* CsAuH3 in I4/mmm, No. 139, (100) face, film thickness 9.3 Å: HSEsol computed E_g (direct) 4.023 eV
* GeBiTe3 in P-31m, No. 162, nanosheet, layer count 1: evGW0@r2SCAN computed E_g (direct) 2.669 eV
* Al2PAs in I-42d, No. 122, (110) face, film thickness 9.8 Å: DFT (LDA) computed E_g (direct) 1.240 eV
* CdAs2 in P41212, (001) surface, 20.6 Å film: DFT-r2SCAN computed E_g (direct) 1.354 eV
* MgPb2I6 in C2/m, No. 12, nanosheet, layer count 2: HSE06+D3 computed E_g (direct) 3.577 eV
* CdZn2S3 in P31m, No. 157, (10-10) face, film thickness 17.5 Å: r2SCAN+D3(BJ)-ATM computed E_g (direct) 2.460 eV
* Lu2Te3 in Fddd, No. 70: WC computed E_g (direct) 0.490 eV
* Cd4HgSSe4 in Imm2, No. 44, (100) face, film thickness 6.4 Å: DFT-HSE06 computed E_g (direct) 1.995 eV